Calculated properties

According to DFT-PBEsol, the (010) face of In2 Zn4 Zr3 in C2/m, #12 (4.4 Å film) has a surface energy of 1.41 J/m2.